{"compound": "1,3-cyclohexadiene on the Mo(110) surface with 10.7 CO/nm² preadsorbed", "system": "1.12 nm² cell, chd: 1,3-cyclohexadiene", "method": "r²SCAN+rVV10//rev-vdW-DF2", "remark": "the same calculation in rev-vdW-DF2 missed its lab check on clean surfaces; it binds differently on the clean surface", "E_ads − E_ads(clean surface), positive if weaker [eV]": 2.45}
{"compound": "atomic I adsorbed on Ru(0001) precovered with 1.3 cod per nm²", "system": "1.59 nm² cell, cod: 1,5-cyclooctadiene", "method": "r²SCAN+rVV10//rev-vdW-DF2", "remark": "the same calculation in rev-vdW-DF2 missed its lab check on clean surfaces; the clean surface's cell may differ in width", "E_ads − E_ads(clean surface), positive if weaker [eV]": 0.07}
{"compound": "Si2H6 adsorbed on Si-terminated IrSi(011) (axes b < a < c) precovered with 8.9 Cl per nm²", "system": "1.57 nm² cell", "method": "rev-vdW-DF2", "remark": "this method missed its lab check on clean surfaces; an adsorbed state may be short-lived; it may split as it lands; it binds differently on the clean surface", "E_ads − E_ads(clean surface), positive if weaker [eV]": 0.14}
{"compound": "O2 adsorbed on the (111) face of iridium already covered with 1.9 cyclopentadienyl ligands per square nanometer", "system": "1.61 nm² cell", "method": "r²SCAN+rVV10//rev-vdW-DF2", "remark": "the same calculation in rev-vdW-DF2 missed its lab check on clean surfaces; an adsorbed state may be short-lived; the layer has a lower arrangement that the search missed; the clean surface's cell may differ in width", "E_ads − E_ads(clean surface), positive if weaker [eV]": -0.10}
{"compound": "Si3H8 on Si-terminated C54 TiSi2(111) with preadsorbed N(CH3)2 (3.7 nm⁻²)", "system": "1.36 nm² cell", "method": "r²SCAN+rVV10//rev-vdW-DF2", "remark": "the same calculation in rev-vdW-DF2 missed its lab check on clean surfaces; an adsorbed state may be short-lived; it may split as it lands; it binds differently on the clean surface", "E_ads − E_ads(clean surface), positive if weaker [eV]": 0.41}
{"compound": "NiCp(NO) adsorbed on Ni/Si-terminated NiSi(111) precovered with 1.9 (Cp) per nm²", "system": "1.54 nm² cell", "method": "optB88-vdW//rev-vdW-DF2", "remark": "the same calculation in rev-vdW-DF2 missed its lab check on clean surfaces; the clean surface's cell may differ in width", "E_ads − E_ads(clean surface), positive if weaker [eV]": 0.07}
{"compound": "CH3 coadsorbed with a pre-existing acetylacetonate adlayer (2.4 acac per nm²) on an Al/Ni-terminated NiAl(110) slab", "system": "1.64 nm² cell, acac: acetylacetonate", "method": "rev-vdW-DF2", "remark": "this method missed its lab check on clean surfaces; the clean surface's cell may differ in width", "E_ads − E_ads(clean surface), positive if weaker [eV]": -0.01}
{"compound": "MoO2Br2 adsorbate on the Si termination of Mo3Si(110) with an existing CH3 adlayer (7.4 CH3 nm⁻²)", "system": "1.35 nm² cell", "method": "optB88-vdW//rev-vdW-DF2", "remark": "the same calculation in rev-vdW-DF2 missed its lab check on clean surfaces; the surface itself rearranges; the layer rearranges into a higher form than its reference, and a lower one may exist; it may split as it lands; the layer has a lower arrangement that the search missed", "E_ads − E_ads(clean surface), positive if weaker [eV]": 3.06}
{"compound": "Al(N(CH3)2)3 adsorbed on Al-terminated θ-CuAl2(001) precovered with 3.3 (Cp) per nm²", "system": "1.83 nm² cell", "method": "r²SCAN+rVV10//rev-vdW-DF2", "remark": "the same calculation in rev-vdW-DF2 missed its lab check on clean surfaces; it binds differently on the clean surface", "E_ads − E_ads(clean surface), positive if weaker [eV]": 1.93}
{"compound": "AlCl3 adsorbed on Al/Sc-terminated Al3Sc(111) precovered with 2.5 acac per nm²", "system": "2.03 nm² cell, acac: acetylacetonate", "method": "RPBE//rev-vdW-DF2", "remark": "the same calculation in rev-vdW-DF2 missed its lab check on clean surfaces; the layer rearranges into a higher form than its reference, and a lower one may exist; the clean surface's cell may differ in width", "E_ads − E_ads(clean surface), positive if weaker [eV]": 0.31}
{"compound": "SiH3Cl adsorbed on Si-terminated CoSi2(111) precovered with 3.4 acac per nm²", "system": "1.49 nm² cell, acac: acetylacetonate", "method": "optB88-vdW//rev-vdW-DF2", "remark": "the same calculation in rev-vdW-DF2 missed its lab check on clean surfaces; the layer has a lower arrangement that the search missed; the clean surface's cell may differ in width", "E_ads − E_ads(clean surface), positive if weaker [eV]": 0.05}
{"compound": "SiH2I2 coadsorbed with a pre-existing acetylacetonate adlayer (2.6 acac per nm²) on a Co/Si-terminated CoSi(100) slab", "system": "1.56 nm² cell, acac: acetylacetonate", "method": "RPBE//rev-vdW-DF2", "remark": "the same calculation in rev-vdW-DF2 missed its lab check on clean surfaces; it may split as it lands; an adsorbate has partly split; an adsorbed state may be short-lived; the clean surface's cell may differ in width", "E_ads − E_ads(clean surface), positive if weaker [eV]": 1.41}
{"compound": "TiCpCl3 adsorbed on Al-terminated γ-TiAl(110) precovered with 6.6 H per nm²", "system": "1.37 nm² cell", "method": "optB88-vdW//rev-vdW-DF2", "remark": "the same calculation in rev-vdW-DF2 missed its lab check on clean surfaces; the layer rearranges into a lower form than its reference; it binds differently on the clean surface", "E_ads − E_ads(clean surface), positive if weaker [eV]": -0.86}
{"compound": "Si3H8 adsorbed on Ru/Si-terminated CsCl-type RuSi(110) precovered with 6.2 CO per nm²", "system": "0.97 nm² cell", "method": "RPBE//rev-vdW-DF2", "remark": "the same calculation in rev-vdW-DF2 missed its lab check on clean surfaces; it may split as it lands; an adsorbate has partly split", "E_ads − E_ads(clean surface), positive if weaker [eV]": 2.57}
{"compound": "CH3O adsorbate on Rh(111) precovered with ethylcyclopentadienyl at an areal density of 1.9 nm⁻²", "system": "1.57 nm² cell", "method": "rev-vdW-DF2", "remark": "this method missed its lab check on clean surfaces; the clean surface's cell may differ in width", "E_ads − E_ads(clean surface), positive if weaker [eV]": 0.17}
{"compound": "MoH2Cp2 adsorbed on Si-terminated tetragonal MoSi2(112) precovered with 3.6 N(CH3)2 per nm²", "system": "1.65 nm² cell", "method": "rev-vdW-DF2", "remark": "this method missed its lab check on clean surfaces; an adsorbed state may be short-lived; it binds differently on the clean surface", "E_ads − E_ads(clean surface), positive if weaker [eV]": 0.86}
{"compound": "Si3H8 adsorbed on Si-terminated TaSi2(10-12) precovered with 3.9 N(CH3)2 per nm²", "system": "1.53 nm² cell", "method": "optB88-vdW//rev-vdW-DF2", "remark": "the same calculation in rev-vdW-DF2 missed its lab check on clean surfaces; an adsorbed state may be short-lived; it may split as it lands; it binds differently on the clean surface", "E_ads − E_ads(clean surface), positive if weaker [eV]": 0.41}
{"compound": "CH(ads) on Si-terminated t-WSi2(112) with preadsorbed Si (14.5 nm⁻²)", "system": "1.24 nm² cell", "method": "RPBE//rev-vdW-DF2", "remark": "the same calculation in rev-vdW-DF2 missed its lab check on clean surfaces; the surface itself rearranges; the search may have missed a lower arrangement of the layer", "E_ads − E_ads(clean surface), positive if weaker [eV]": -0.32}
{"compound": "TiBr4 adsorbate on the Al termination of Al3Ti(110) with an existing CH3 adlayer (7.1 CH3 nm⁻²)", "system": "1.4 nm² cell", "method": "optB88-vdW//rev-vdW-DF2", "remark": "the same calculation in rev-vdW-DF2 missed its lab check on clean surfaces; an adsorbed state may be short-lived; the program warned about an electronic state; the layer has a lower arrangement that the search missed; the search may have missed a lower arrangement of the layer; the layer is metastable; it binds differently on the clean surface", "E_ads − E_ads(clean surface), positive if weaker [eV]": 1.72}
{"compound": "Al(CH3)2Cl on the Al/Co-terminated (110) surface of CoAl at an initial CO coverage of 6.6 nm⁻²", "system": "0.91 nm² cell", "method": "r²SCAN+rVV10//rev-vdW-DF2", "remark": "the same calculation in rev-vdW-DF2 missed its lab check on clean surfaces; an adsorbed state may be short-lived; it may split as it lands; the slab's lower magnetic state isn't used; it binds differently on the clean surface", "E_ads − E_ads(clean surface), positive if weaker [eV]": 0.60}
{"compound": "H2 on the Al/Rh-terminated (110) surface of RhAl at an initial CH3 coverage of 8.9 nm⁻²", "system": "1.01 nm² cell", "method": "rev-vdW-DF2", "remark": "this method missed its lab check on clean surfaces; it may split as it lands; it binds differently on the clean surface", "E_ads − E_ads(clean surface), positive if weaker [eV]": 0.45}